First-principles data

We ran r2SCAN+D3(BJ) on a two-dimensional crystal of RuAg2Br6 (R-3, no. 148) (1 ML) and found that its electron work function is 6.20 eV.